- Al4CN2O (I-42m), point defect Vac_N^×, relative to the pure elements, supercell of 40 atoms: DFT (PBEsol) (remark: doubtful) formation enthalpy 5.22 eV
- AgCu6 (Immm): DFT (PBEsol) density of states within about 0.2 eV of the Fermi energy 0.278 states/eV per atom
- B2 GdCu: DFT (PBEsol) density of states within about 0.2 eV of the Fermi energy 0.856 states/eV per atom, ⟨vF⟩ 4.400 10⁵ m/s, spin polarization near the Fermi level 2.40 %, largest atomic spin magnetic moment 7.025 Bohr magnetons
- Hf4Sb2AsP(11-20) surface (P-3m1), slab thickness = 7.6 Å: DFT (r2SCAN) surface energy σ 1.53 J/m2
- Tl2GeF6(110) surface (Fm-3m), slab thickness = 12.0 Å: PET-MAD-S 1.6 (machine-learned potential) surface energy σ 0.19 J/m2
- MgSc3In2(10-10) surface (P-3m1), slab thickness = 12.9 Å: hybrid DFT (HSE06) workfunction 3.58 eV
- SnGeBi2Se5 (Cm): hybrid DFT (HSE06) calculated direct gap Eg,dir 0.658 eV
- TaMo3Se2S4Te2 (Cm): HSE06+D3(BJ) (remark: doubtful: it includes the strain energy of another functional's geometry) TaMo3Se6Te2–TaMo3S6Te2 mixing energy (Cm endmembers as reference) -5.992 meV per atom